Simulation summary

1. V_O+H complex in a-InGaO with In:Ga = 1:2: DFT (r2SCAN) (remark: a learned potential made the glass; not checked against measurements) σ over sites of the H insertion energy per atom, from H2 gas into the vacancy, empty charge state 0, filled charge state +1, EF = CBM 0.35 eV, σ over sites of the H insertion energy per atom, from H2 gas into the vacancy, empty charge state +2, filled charge state +1, EF = CBM 0.62 eV
2. an O vacancy holding two H in amorphous InGaZnO4: DD-PBE0 (remark: a learned potential made the glass; not checked against measurements) σ over sites of the H insertion energy per atom, from H2 gas into the vacancy, empty charge state 0, filled charge state 0, EF = CBM 0.18 eV, σ over sites of the H insertion energy per atom, from H2 gas into the vacancy, empty charge state +2, filled charge state 0, EF = CBM 0.23 eV
3. V_O+H complex in a-InGaO with In:Ga = 1:5: HSE06 (relaxed in HSE06) (remark: a learned potential made the glass; not checked against measurements) σ over sites of the H insertion energy per atom, from H2 gas into the vacancy, empty charge state 0, filled charge state +1, EF = CBM 0.37 eV, σ over sites of the H insertion energy per atom, from H2 gas into the vacancy, empty charge state +2, filled charge state +1, EF = CBM 0.62 eV
4. V_O-2H complex in a-InGaZnO with In:Ga:Zn = 2:1:2: DFT (r2SCAN) (remark: a learned potential made the glass; not checked against measurements) σ over sites of the H insertion energy per atom, from H2 gas into the vacancy, empty charge state 0, filled charge state 0, EF = CBM 0.19 eV, σ over sites of the H insertion energy per atom, from H2 gas into the vacancy, empty charge state +2, filled charge state 0, EF = CBM 0.28 eV
5. V_O+H complex in a-InZnO with In:Zn = 1:1: DFT (r2SCAN) (remark: a learned potential made the glass; not checked against measurements) σ over sites of the H insertion energy per atom, from H2 gas into the vacancy, empty charge state 0, filled charge state +1, EF = CBM 0.28 eV, σ over sites of the H insertion energy per atom, from H2 gas into the vacancy, empty charge state +2, filled charge state +1, EF = CBM 0.36 eV
6. O vacancy occupied by two H in amorphous Ga-Zn oxide with Ga:Zn = 1:2: DD-PBE0 (remark: a learned potential made the glass; not checked against measurements) σ over sites of the H insertion energy per atom, from H2 gas into the vacancy, empty charge state 0, filled charge state 0, EF = CBM 0.25 eV, σ over sites of the H insertion energy per atom, from H2 gas into the vacancy, empty charge state +2, filled charge state 0, EF = CBM 0.34 eV
7. an O vacancy holding two H in amorphous In-Zn oxide (In:Zn = 2:1): hybrid DFT (HSE06) (remark: a learned potential made the glass; not checked against measurements) σ over sites of the H insertion energy per atom, from H2 gas into the vacancy, empty charge state 0, filled charge state 0, EF = CBM 0.18 eV, σ over sites of the H insertion energy per atom, from H2 gas into the vacancy, empty charge state +2, filled charge state 0, EF = CBM 0.54 eV
8. V_O-2H complex in a-InGaZnO with In:Ga:Zn = 1:1:2: hybrid DFT (HSE06) (remark: a learned potential made the glass; not checked against measurements) σ over sites of the H insertion energy per atom, from H2 gas into the vacancy, empty charge state 0, filled charge state 0, EF = CBM 0.18 eV, σ over sites of the H insertion energy per atom, from H2 gas into the vacancy, empty charge state +2, filled charge state 0, EF = CBM 0.25 eV
9. O vacancy occupied by two H in amorphous Ga-Zn oxide with Ga:Zn = 1:1: hybrid DFT (HSE06) (remark: a learned potential made the glass; not checked against measurements) σ over sites of the H insertion energy per atom, from H2 gas into the vacancy, empty charge state 0, filled charge state 0, EF = CBM 0.27 eV, σ over sites of the H insertion energy per atom, from H2 gas into the vacancy, empty charge state +2, filled charge state 0, EF = CBM 0.31 eV
10. V_O+H complex in a-InGaO with In:Ga = 1:1: hybrid DFT (HSE06) (remark: a learned potential made the glass; not checked against measurements) σ over sites of the H insertion energy per atom, from H2 gas into the vacancy, empty charge state 0, filled charge state +1, EF = CBM 0.42 eV, σ over sites of the H insertion energy per atom, from H2 gas into the vacancy, empty charge state +2, filled charge state +1, EF = CBM 0.49 eV
11. V_O+H complex in a-InGaO with In:Ga = 3:1: DFT (r2SCAN) (remark: a learned potential made the glass; not checked against measurements) σ over sites of the H insertion energy per atom, from H2 gas into the vacancy, empty charge state 0, filled charge state +1, EF = CBM 0.22 eV, σ over sites of the H insertion energy per atom, from H2 gas into the vacancy, empty charge state +2, filled charge state +1, EF = CBM 0.45 eV
12. V_O-2H complex in a-InGaZnO with In:Ga:Zn = 3:2:1: hybrid DFT (HSE06) (remark: a learned potential made the glass; not checked against measurements) σ over sites of the H insertion energy per atom, from H2 gas into the vacancy, empty charge state 0, filled charge state 0, EF = CBM 0.24 eV, σ over sites of the H insertion energy per atom, from H2 gas into the vacancy, empty charge state +2, filled charge state 0, EF = CBM 0.28 eV
13. an O vacancy holding one H in amorphous Ga-Zn oxide (Ga:Zn = 1:5): hybrid DFT (HSE06) (remark: a learned potential made the glass; not checked against measurements) σ over sites of the H insertion energy per atom, from H2 gas into the vacancy, empty charge state 0, filled charge state +1, EF = CBM 0.28 eV, σ over sites of the H insertion energy per atom, from H2 gas into the vacancy, empty charge state +2, filled charge state +1, EF = CBM 0.51 eV
14. an O vacancy holding two H in amorphous In-Ga-Zn oxide (In:Ga:Zn = 2:1:3): hybrid DFT (HSE06) (remark: a learned potential made the glass; not checked against measurements) σ over sites of the H insertion energy per atom, from H2 gas into the vacancy, empty charge state 0, filled charge state 0, EF = CBM 0.34 eV, σ over sites of the H insertion energy per atom, from H2 gas into the vacancy, empty charge state +2, filled charge state 0, EF = CBM 0.24 eV
15. an O vacancy holding two H in amorphous In-Ga-Zn oxide (In:Ga:Zn = 4:2:3): DFT (r2SCAN) (remark: a learned potential made the glass; not checked against measurements) σ over sites of the H insertion energy per atom, from H2 gas into the vacancy, empty charge state 0, filled charge state 0, EF = CBM 0.08 eV, σ over sites of the H insertion energy per atom, from H2 gas into the vacancy, empty charge state +2, filled charge state 0, EF = CBM 0.15 eV
16. an O vacancy holding two H in amorphous In-Ga-Zn oxide (In:Ga:Zn = 1:3:6): HISS (remark: a learned potential made the glass; not checked against measurements) σ over sites of the H insertion energy per atom, from H2 gas into the vacancy, empty charge state 0, filled charge state 0, EF = CBM 0.27 eV, σ over sites of the H insertion energy per atom, from H2 gas into the vacancy, empty charge state +2, filled charge state 0, EF = CBM 0.30 eV